Simulation summary

r2SCAN+rVV10 predicts that SbAsO4 [I41/a] has an average electron effective mass of 0.57 m_e.